Task: estimate the DFT-PBEsol result for NbRuCo2 in P4/mmm (on the lattice of VRuCo2).
Answer: near-Fermi-level density of states (DOS, window half-width ≈ 0.2 eV) 0.897 states/eV per atom, average Fermi velocity 3.732 10⁵ m/s and maximum local spin moment 0.000 μB

Task: estimate the MACE-MPA-0 (machine-learned potential) result for orthorhombic ordered Cd₀.₂₅Zn₀.₇₅Te₀.₅Se₀.₅ in Pmm2.
Answer: formation energy from the elements -0.57 eV/atom

Task: estimate the DFT-PBEsol result for LaYCN2O2 in P3m1 (remark: doubtful).
Answer: m_e* 1.51 m0

Task: estimate the WC result for tetragonal ordered Cs₀.₅Rb₀.₅NaS in P4mm.
Answer: Debye temperature Θ_D from the average sound velocity 212.9 K

Task: estimate the DFT-r2SCAN result for AgCuIn in I4mm (-4.5% biaxial strain in the (100) plane, other dimensions held).
Answer: near-Fermi-level density of states (DOS, window half-width ≈ 0.2 eV) 0.210 states/eV per atom, average Fermi velocity 13.05 10⁵ m/s, energy relative to the unstrained structure 49.58 meV/atom and mean in-plane stress (negative in compression) -11.69 GPa

Q: What does rVV10 give for tetragonal FeCo₃Ga₄ in P4/mmm (remark: doubtful)?
A: The near-Fermi-level density of states (DOS, window half-width ≈ 0.2 eV) is 0.579 states/eV per atom and the electron spin polarization in an energy window around E_F is -21.53 %.

Q: What does DFT-r2SCAN give for orthorhombic In₂Al₂NP₃ in Pmm2 (+3% uniaxial strain along [010])?
A: The lowest zone-center optical phonon frequency (negative if imaginary) is 73.39 1/cm.

Task: estimate the DFT-PBEsol result for trigonal TiTaCN in P31m.
Answer: near-Fermi-level density of states (DOS, window half-width ≈ 0.4 eV) 0.388 states/eV per atom

Task: estimate the DFT (LDA) result for La2Rh in R-3m (remark: doubtful: it relaxed to a cell whose proportions differ from the given one's by over 8%).
Answer: near-Fermi-level density of states (DOS, window half-width ≈ 0.2 eV) 0.979 states/eV per atom and average Fermi velocity 4.034 10⁵ m/s

Q: What does DFT-r2SCAN give for tetragonal MnCuZn₆ in P4/mmm?
A: The cell volume per atom is 13.5 Å3/atom.

Task: estimate the DFT-r2SCAN result for tetragonal magnesium germanium nitride in I4̄2d.
Answer: lowest zone-center optical phonon frequency (negative if imaginary) 259.1 1/cm, Tr(κ_L)/3 at room temperature 67.16 W/mK, lattice thermal conductivity perpendicular to the c axis at room temperature 66.17 W/mK, phonon thermal conductivity along the c-axis at room temperature 69.13 W/mK and isotropic average of the lattice thermal conductivity tensor at room temperature in the absence of isotopic disorder 75.21 W/mK

Task: estimate the AM05 result for tetragonal digallium pentatelluride in I4/m.
Answer: cell volume per atom 31.3 Å3/atom

Q: What does DFT-PBEsol give for trigonal ordered Cs₀.₅K₀.₅LiTe in P3̄m1?
A: The formation energy from the elements is -1.02 eV/atom.

Q: What does DFT (LDA) give for Pt2Cu3Ag3 in Fmmm?
A: The theoretical energy gap is 0.00 eV.

Task: estimate the DFT-HSE06 result for Co4Ni in I4/m (remark: doubtful: the cell isn't fully relaxed).
Answer: theoretical energy gap 0.00 eV

Q: What does DFT-PBEsol give for Cu2CdGeS2Te2 in Fmm2?
A: The lowest zone-center optical phonon frequency (negative if imaginary) is 42.55 1/cm.

Q: What does DFT-PBEsol give for MgCd2SnO4 in R3m?
A: The cell volume per atom is 15.6 Å3/atom.

Task: estimate the AM05 result for tetragonal Ag₂ZnPbS₄ in I4̄.
Answer: formation energy from the elements -0.22 eV/atom

Task: estimate the WC result for BaLiCu2 in R3m.
Answer: formation energy from the elements 0.03 eV/atom

Q: What does PBEsol+DMFT give for Ba3Fe2PbO9 in P-3m1 (remark: not the ground state)?
A: The largest paramagnetic-state d-shell local moment at long times is 3.811 μB and the maximum instantaneous local moment of a d shell is 3.966 μB.

Task: estimate the revTPSS result for triclinic ordered AuSI₀.₅Br₀.₅ in P1 (remark: doubtful: it includes the strain energy of another functional's geometry).
Answer: excess enthalpy over a mechanical mixture of P1̄ AuSBr and P1̄ AuSI -2.526 meV/atom

Q: What does vdW-DF3-opt1 give for cubic ZrPdCuSn in F4̄3m?
A: The near-Fermi-level density of states (DOS, window half-width ≈ 0.2 eV) is 0.358 states/eV per atom and the average Fermi velocity is 6.374 10⁵ m/s.

Q: What does r2SCAN+D3(BJ) give for C6H4ClNO2 in P1 (at 4 GPa) (remark: without LO-TO splitting)?
A: The top zone-centre optical mode is 3249 1/cm.

Q: What does MACE-MPA-0 (machine-learned potential) give for monoclinic Ag₂HgGeTe₃S in Cm?
A: The cell volume per atom is 31.0 Å3/atom.